Simulation summary

- SnMgAs₂, slab model of the (112̄0) surface, thickness t ≈ 9 Å (ordered-cell indices), Bi substitution at the outermost As sites: HSE06 hybrid DFT calculated band gap 0.80 eV
- aluminum monoselenide in C2/m, atomically thin sheet, 1-layer slab: r2SCAN+D3(BJ) hole mass (harmonic mean over directions) 0.754 m_e
- OsMg₂H₆ in Fm3̄m, Sc replacing Mg (ScMg), site fraction 1/16: r2SCAN meta-GGA (remark: doubtful: the moment doesn't fit the electron count, so bands are partly filled on this k-mesh) net spin moment of the cell 0.777 μB, largest spin moment on one atom 0.219 μB
- TiNiSi in F-43m, (110) surface, 3.9 Å film: r2SCAN meta-GGA (remark: doubtful: it includes the strain energy of another functional's geometry) surface energy 2.41 J/m²
- palladium silicide in I4/mmm, neutral antisite Si on the Pd sublattice (SiPd), +1.5% biaxial (001) strain, 24-atom supercell, Si-rich conditions: DFT-LDA (remark: doubtful: it includes the strain energy of another functional's geometry) formation energy 0.83 eV
- Ni₆GeSi in P4/mmm: DFT (PBEsol) (remark: doubtful) density of states within about 0.4 eV of the Fermi level 0.567 states/eV per atom
- ZnPS₃ in C2/m, atomically thin sheet, number of layers: 2: HSE06@PBE electron affinity 3.43 eV
- tin nitride in P31c, neutral Sn vacancy (VSn) (site 1 of 2), N-rich environment, 28 atoms per supercell: r2SCAN meta-GGA (remark: doubtful: it includes the strain energy of another functional's geometry) formation energy 8.73 eV
- PtSnS₂Se₂ in Pm, atomically thin sheet, 1-layer slab: PBE+D3(BJ) (remark: doubtful) electron affinity 4.54 eV
- TiHfBr₈ in P2: PBE+D3(BJ) (remark: doubtful) hole mass (harmonic mean over directions) 1.183 m_e
- beta-diniobium nitride: r2SCAN meta-GGA density of states within about 0.2 eV of the Fermi level 0.364 states/eV per atom
- MoSSe in P6̄m2, P replacing S (PS), dopant: P, 25%: PBE+D3(BJ) calculated gap between filled and empty levels 0.000 eV
- rhombohedral boron nitride, atomically thin sheet, number of layers: 3: r2SCAN+rVV10 (remark: doubtful) electron affinity 1.32 eV; vs measured: BN (cubic, F-43m): electron affinity -0.3 eV
- Cd2HgS2Se in Cm, (010) surface, 6.2 Å film: r2SCAN meta-GGA mean distance to the nearest neighbour 2.514 Å, distance between the film's outermost nuclei 4.639 Å, shortest distance between two atoms 2.462 Å
- RbKCl2 in P4/mmm, (110) surface, 6.3 Å film: MACE-MPA-0 (machine-learned potential) surface energy 0.14 J/m²
- InTaS₂(112̄0) surface in P6̄m2, 9.8 Å thick film: DFT (PBEsol) work function 4.15 eV